Simulation summary

- NiB (space group Cmcm): DFT-PBE formation energy per atom -0.24 eV/atom [expt.: formation enthalpy -46.4 kJ/mol (orthorhombic, 298 K)]
- (010)-oriented PdNiSi₂ surface (space group Pmc2₁), 11.7 Å thick: DFT-PBEsol electronic density of states near the Fermi level (within about 0.2 eV) 0.474 states/eV per atom
- Cs₂LiSbI₅Br (space group Pm): DFT-PBE volume per atom 45.8 Å³/atom
- ScInN2 (space group P3m1): DFT-PBEsol cell length a 3.532 Å, lattice parameter c 5.455 Å
- InAlO₃ (space group C2/m), neutral In_Al, 30-atom simulation cell, with respect to the elemental phases: DFT-PBE (remark: doubtful: it includes the strain energy of another functional's geometry) formation energy 4.37 eV
- (010)-oriented TiNbMo₂ surface (space group Imm2), 8.8 Å thick: DFT-PBEsol computed VBM–CBM gap 0.00 eV
- C54 TiSi2 (space group Fddd), neutral Si vacancy, 36-atom cell, Si-rich: SevenNet-0 (machine-learned potential) formation energy 1.13 eV
- (10-10)-oriented wurtzite AlP surface (space group P6₃mc), 13.5 Å thick: vdW-DF-cx (remark: doubtful: it includes the strain energy of another functional's geometry) surface formation energy 1.01 J/m2
- orthorhombic CoTe₂, Ni_Co, 25% Ni substitution: DFT-PBE cell length a 5.355 Å, lattice parameter c 3.934 Å, average of the 6 shortest interatomic distances from the doping site 2.629 Å, relative variation of the volume per atom 1.147 %
- (11-20)-oriented Si₂GeSn surface (space group P3m1), slab thickness 8.1 Å, H-passivated: DFT-PBEsol surface formation energy with respect to the bulk and H₂ molecules 0.205 J/m2
- Ge₅SiN₈ (space group F-43m), neutral Si_Ge (4-fold site), 28-site supercell: DFT-PBE computed maximum bandgap in the neighbourhood of the Fermi energy 1.714 eV, computed energy separation between the highest filled and lowest empty states 1.714 eV
- PdNi (space group P-6m2): PET-OMat-S (machine-learned potential) modulus of rigidity (Hill average) 55.04 GPa, E_Hill 149.7 GPa, elastic constant C11 258.7 GPa, elastic constant C12 142.6 GPa, elastic constant C13 130.2 GPa, elastic constant C33 286.3 GPa
- (010)-oriented Ag₂CuSn surface (space group P2₁/m), 7.0 Å thick: DFT-r2SCAN electronic density of states near the Fermi level (within about 0.2 eV) 0.354 states/eV per atom
- low cristobalite (SiO₂), neutral V_O, 24-site supercell: DFT (LDA) computed maximum bandgap in the neighbourhood of the Fermi energy 5.295 eV, computed energy separation between the highest filled and lowest empty states 5.295 eV [expt.: undoped SiO2 (amorphous, fused silica): band gap 9.0 eV (298 K)]
- Sc₂PtZn, slab model of the (110) surface, approximately 9 Å thick, with Ta on the outermost Sc sites: DFT-PBEsol electronic density of states near the Fermi level (within about 0.2 eV) 0.820 states/eV per atom
- InGaS₂ (space group R3m), neutral Ga_In, 28-site supercell: HSE06@PBE computed maximum bandgap in the neighbourhood of the Fermi energy 1.755 eV, computed energy separation between the highest filled and lowest empty states 1.755 eV